DFT results

1L HfS2 on 1L ZrS2 in parallel orientation with AbC BcA registry, stacking listed bottom to top, anions in uppercase, layers strained to a common in-plane lattice constant by optB86b-vdW (remark: not checked against measurements; sensitive to the choice of valence shells) -> stacking energy relative to AbC AbC 26.59 meV per unit cell, interlayer distance between facing atomic planes 3.088 Å